First-principles data

Compound & Case & Functional & Energy of mixing from SnPtS4 and SnPtSe4 as such sheets [meV/atom] \\
\hline
Sn2Pt2Se5S3 & sheet & PET-MAD-S 1.6 (machine-learned potential) & 13.21 \\